Computed values

r2SCAN+rVV10 gives BaMnSe<sub>4</sub>Si (P2<sub>1</sub>/m, no. 11) a rms displacement at 298 K (Ba, a) of 0.119 Å, a rms displacement at 298 K (Ba, b) of 0.137 Å, a rms displacement at 298 K (Ba, c) of 0.107 Å, a rms displacement at 298 K (Mn, a) of 0.127 Å, a rms displacement at 298 K (Mn, b) of 0.140 Å and a rms displacement at 298 K (Mn, c) of 0.121 Å.
r2SCAN+U and HSE06 predicts that O<sub>6</sub>TiV<sub>2</sub> (Cm, no. 8) has an electronic permittivity of 5.50, an ionic permittivity of 24.9, a refractive index of 2.34, a birefringence of 0.340, a reflectance below the gap of 0.162 and an electronic polarisability of 14.1 Å³ per formula unit.